DFT results

wurtzite-type AlN with lithium substituted on 16.7% and tantalum on 16.7% of the cation sites, stress-free, one quasi-random Al32Li8Ta8N48 cell, single domain by PBEsol (remark: not checked against measurements; functionals disagree widely) → e33 4.28 C m⁻²
polar Pca2₁ phase of HfO2 with 6.25 cat.% Nd and compensating vacancies on 1.56% of O sites, (001) film at -2% biaxial strain, one quasi-random Hf30Nd2O63 cell, single domain, axis 1 the long one and 3 along the polarization as counted from fluorite by LDA (remark: not checked against measurements) → e33 -1.15 C m⁻², e31 -0.69 C m⁻², e32 -1.52 C m⁻², e15 0.03 C m⁻², e24 0.82 C m⁻²
wurtzite-type Al0.75Sc0.25N with magnesium substituted on 2.08% and zirconium on 2.08% of the cation sites, stress-free, one quasi-random Al34Sc12ZrMgN48 cell, single domain by r2SCAN+rVV10 (remark: not checked against measurements) → e33 2.26 C m⁻², e31 -0.71 C m⁻², e15 -0.28 C m⁻², clamped-film piezoelectric coefficient e31,f -1.92 C m⁻²
wurtzite GaN with Mg on 16.7% of the cation sites and Ta on 8.33% of the cation sites, stress-free, one quasi-random Ga36Mg8Ta4N48 cell, single domain by PBEsol (remark: not checked against measurements) → e33 1.04 C m⁻², e31 -0.41 C m⁻², e15 -0.26 C m⁻², clamped-film piezoelectric coefficient e31,f -0.75 C m⁻²
wurtzite-type GaN with magnesium substituted on 8.33% and niobium on 4.17% of the cation sites, stress-free, one quasi-random Ga42Mg4Nb2N48 cell, single domain by r2SCAN+rVV10 (remark: not checked against measurements) → e33 0.94 C m⁻², e31 -0.43 C m⁻², e15 -0.29 C m⁻², clamped-film piezoelectric coefficient e31,f -0.70 C m⁻²
polar orthorhombic (Pca21) ZrO2 with Sr on 3.12% of the cation sites and Ta on 6.25% of the cation sites, stress-free, one quasi-random Zr29Ta2SrO64 cell, single domain, axis 1 the long one and 3 along the polarization as counted from fluorite by r2SCAN (remark: not checked against measurements) → e33 -1.51 C m⁻², e31 -2.17 C m⁻², e32 -1.89 C m⁻², e15 -0.30 C m⁻², e24 0.79 C m⁻²
wurtzite-type AlN with zinc substituted on 8.33% and silicon on 8.33% of the cation sites, (0001) film at +3% biaxial strain, one quasi-random Al40Zn4Si4N48 cell, single domain by LDA (remark: not checked against measurements) → e33 2.23 C m⁻², e31 -0.47 C m⁻², e15 -0.17 C m⁻², clamped-film piezoelectric coefficient e31,f -1.35 C m⁻²
wurtzite AlN with Zn on 4.17% of the cation sites and V on 2.08% of the cation sites, stress-free, one quasi-random Al45Zn2VN48 cell, single domain by r2SCAN+rVV10 (remark: not checked against measurements) → e33 1.50 C m⁻², e31 -0.58 C m⁻², e15 -0.29 C m⁻², clamped-film piezoelectric coefficient e31,f -1.02 C m⁻²
w-Al0.75Sc0.25N with 6.25% Zr and 2.08% compensating vacancies on the cation sublattice, (0001) film at 0% biaxial strain, one quasi-random Al32Sc12Zr3N48 cell, single domain by r2SCAN (remark: not checked against measurements) → e33 2.65 C m⁻², e31 -0.64 C m⁻², e15 -0.20 C m⁻², clamped-film piezoelectric coefficient e31,f -2.13 C m⁻²
polar Pca2₁ phase of ZrO2 with 6.25 cat.% Er and compensating vacancies on 1.56% of O sites, (001) film at 0% biaxial strain, one quasi-random Zr30Er2O63 cell, single domain, axis 1 the long one and 3 along the polarization as counted from fluorite by r2SCAN+rVV10 (remark: not checked against measurements) → e33 -1.49 C m⁻², e31 -1.24 C m⁻², e32 -1.77 C m⁻², e15 -0.17 C m⁻², e24 0.71 C m⁻²
Pca2₁ Hf0.5Zr0.5O2 with 6.25% Ce on the cation sites, (001) film at +2% biaxial strain, one quasi-random Hf15Zr15Ce2O64 cell, single domain, axis 1 the long one and 3 along the polarization as counted from fluorite by r2SCAN (remark: not checked against measurements) → e33 -2.18 C m⁻², e31 -3.50 C m⁻², e32 -2.14 C m⁻², e15 -0.63 C m⁻², e24 0.44 C m⁻²
polar orthorhombic (Pca21) HfO2 with Al on 6.25% of the cation sites and compensating vacancies on 1.56% of the O sites, (001) film at +1% biaxial strain, one quasi-random Hf30Al2O63 cell, single domain, axis 1 the long one and 3 along the polarization as counted from fluorite by r2SCAN (remark: not checked against measurements) → e33 -1.46 C m⁻², e31 -2.52 C m⁻², e32 -1.49 C m⁻², e15 -0.49 C m⁻², e24 0.75 C m⁻²
Pca2₁ ZrO2 with 6.25% Ge on the cation sites, (001) film at -3% biaxial strain, one quasi-random Zr30Ge2O64 cell, single domain, axis 1 the long one and 3 along the polarization as counted from fluorite by r2SCAN+rVV10 (remark: not checked against measurements) → e33 -0.92 C m⁻², e31 -1.17 C m⁻², e32 -2.57 C m⁻², e15 -0.07 C m⁻², e24 0.95 C m⁻²
Pca2₁ HfO2 with Y on 3.12% and Ta on 3.12% of the cation sites, stress-free, one quasi-random Hf30YTaO64 cell, single domain, axis 1 the long one and 3 along the polarization as counted from fluorite by r2SCAN+rVV10 (remark: not checked against measurements) → e33 -1.42 C m⁻², e31 -1.64 C m⁻², e32 -1.46 C m⁻², e15 -0.24 C m⁻², e24 0.65 C m⁻²
ytterbium-doped wurtzite AlN (25% of cation sites), stress-free, one quasi-random Al36Yb12N48 cell, single domain by HSE06 (remark: not checked against measurements) → e33 2.02 C m⁻², e31 -0.74 C m⁻², e15 -0.33 C m⁻², clamped-film piezoelectric coefficient e31,f -1.69 C m⁻²
lutetium-doped wurtzite GaN (8.33% of cation sites), (0001) film at -3% biaxial strain, one quasi-random Ga44Lu4N48 cell, single domain by PBEsol (remark: not checked against measurements) → e33 0.45 C m⁻², e31 -0.66 C m⁻², e15 -0.46 C m⁻², clamped-film piezoelectric coefficient e31,f -0.80 C m⁻²
polar Pca2₁ phase of ZrO2 with 9.38 cat.% Sr and compensating vacancies on 4.69% of O sites, stress-free, one quasi-random Zr29Sr3O61 cell, single domain, axis 1 the long one and 3 along the polarization as counted from fluorite by HSE06 (remark: not checked against measurements; the polar phase is strongly distorted) → e33 -0.99 C m⁻², e31 -0.68 C m⁻², e32 -1.11 C m⁻², e15 0.06 C m⁻², e24 0.63 C m⁻²
wurtzite GaN with Y on 16.7% of the cation sites, stress-free, one quasi-random Ga40Y8N48 cell, single domain by LDA (remark: not checked against measurements) → e33 1.43 C m⁻², e31 -0.62 C m⁻², e15 -0.37 C m⁻², clamped-film piezoelectric coefficient e31,f -1.21 C m⁻²
wurtzite GaN with Mg on 16.7% of the cation sites and Si on 16.7% of the cation sites, stress-free, one quasi-random Ga32Mg8Si8N48 cell, single domain by PBEsol (remark: not checked against measurements) → e33 0.90 C m⁻², e31 -0.45 C m⁻², e15 -0.30 C m⁻², clamped-film piezoelectric coefficient e31,f -0.70 C m⁻²
Pca2₁ Hf0.5Zr0.5O2 with In on 3.12% and Ta on 3.12% of the cation sites, stress-free, one quasi-random Hf15Zr15InTaO64 cell, single domain, axis 1 the long one and 3 along the polarization as counted from fluorite by r2SCAN (remark: not checked against measurements) → e33 -1.41 C m⁻², e31 -2.10 C m⁻², e32 -1.68 C m⁻², e15 -0.33 C m⁻², e24 0.66 C m⁻²
polar Pca2₁ phase of ZrO2 with 3.12 cat.% Sr and compensating vacancies on 1.56% of O sites, (001) film at -3% biaxial strain, one quasi-random Zr31SrO63 cell, single domain, axis 1 the long one and 3 along the polarization as counted from fluorite by r2SCAN+rVV10 (remark: not checked against measurements; functionals disagree widely) → e33 -0.75 C m⁻²
wurtzite GaN with Zn on 12.5% of the cation sites and Hf on 12.5% of the cation sites, stress-free, one quasi-random Ga36Zn6Hf6N48 cell, single domain by HSE06 (remark: not checked against measurements) → e33 1.42 C m⁻², e31 -0.55 C m⁻², e15 -0.25 C m⁻², clamped-film piezoelectric coefficient e31,f -1.09 C m⁻²
Pca2₁ ZrO2 with Gd on 6.25% and Nb on 6.25% of the cation sites, stress-free, one quasi-random Zr28Gd2Nb2O64 cell, single domain, axis 1 the long one and 3 along the polarization as counted from fluorite by r2SCAN+rVV10 (remark: not checked against measurements) → e33 -1.82 C m⁻², e31 -1.93 C m⁻², e32 -2.02 C m⁻², e15 -0.27 C m⁻², e24 0.80 C m⁻²
gadolinium-doped wurtzite AlN (16.7% of cation sites), (0001) film at +2% biaxial strain, one quasi-random Al40Gd8N48 cell, single domain by LDA (remark: not checked against measurements) → e33 2.20 C m⁻², e31 -0.67 C m⁻², e15 -0.29 C m⁻², clamped-film piezoelectric coefficient e31,f -1.66 C m⁻²
Pca2₁ HfO2 with 6.25% Sn on the cation sites, (001) film at +2% biaxial strain, one quasi-random Hf30Sn2O64 cell, single domain, axis 1 the long one and 3 along the polarization as counted from fluorite by PBEsol (remark: not checked against measurements) → e33 -2.27 C m⁻², e31 -3.54 C m⁻², e32 -2.01 C m⁻², e15 -0.65 C m⁻², e24 0.41 C m⁻²
polar Pca2₁ phase of Hf0.5Zr0.5O2 with 6.25 cat.% Eu and compensating vacancies on 1.56% of O sites, stress-free, one quasi-random Hf15Zr15Eu2O63 cell, single domain, axis 1 the long one and 3 along the polarization as counted from fluorite by PBEsol (remark: not checked against measurements) → e33 -1.43 C m⁻², e31 -1.32 C m⁻², e32 -1.56 C m⁻², e15 -0.21 C m⁻², e24 0.69 C m⁻²
indium-doped wurtzite Al0.67Sc0.33N (8.33% of cation sites), stress-free, one quasi-random Al28Sc16In4N48 cell, single domain by r2SCAN+rVV10 (remark: not checked against measurements) → e33 2.35 C m⁻², e31 -0.70 C m⁻², e15 -0.27 C m⁻², clamped-film piezoelectric coefficient e31,f -2.16 C m⁻²
wurtzite-type AlN with gallium substituted on 16.7% and gadolinium on 16.7% of the cation sites, stress-free, one quasi-random Al32Ga8Gd8N48 cell, single domain by LDA (remark: not checked against measurements) → e33 1.64 C m⁻², e31 -0.65 C m⁻², e15 -0.43 C m⁻², clamped-film piezoelectric coefficient e31,f -1.30 C m⁻²
wurtzite polymorph of Zn0.67Mg0.33O missing 2.08% of its lattice oxygen with the resulting vacancies uncompensated, stress-free, one quasi-random Zn32Mg16O47 cell, single domain by HSE06 (remark: not checked against measurements) → e33 1.25 C m⁻², e31 -0.55 C m⁻², e15 -0.38 C m⁻², clamped-film piezoelectric coefficient e31,f -1.17 C m⁻²
wurtzite-type AlN with indium substituted on 8.33% and yttrium on 8.33% of the cation sites, stress-free, one quasi-random Al40In4Y4N48 cell, single domain by r2SCAN+rVV10 (remark: not checked against measurements) → e33 1.55 C m⁻², e31 -0.63 C m⁻², e15 -0.38 C m⁻², clamped-film piezoelectric coefficient e31,f -1.16 C m⁻²
polar orthorhombic (Pca21) ZrO2 with In on 6.25% of the cation sites and compensating vacancies on 1.56% of the O sites, (001) film at +2% biaxial strain, one quasi-random Zr30In2O63 cell, single domain, axis 1 the long one and 3 along the polarization as counted from fluorite by r2SCAN+rVV10 (remark: not checked against measurements) → e33 -1.97 C m⁻², e31 -2.72 C m⁻², e32 -1.91 C m⁻², e15 -0.41 C m⁻², e24 0.56 C m⁻²
Pca2₁ ZrO2 with Gd on 6.25% and Ta on 6.25% of the cation sites, stress-free, one quasi-random Zr28Gd2Ta2O64 cell, single domain, axis 1 the long one and 3 along the polarization as counted from fluorite by r2SCAN+rVV10 (remark: not checked against measurements) → e33 -1.76 C m⁻², e31 -1.79 C m⁻², e32 -1.91 C m⁻², e15 -0.25 C m⁻², e24 0.77 C m⁻²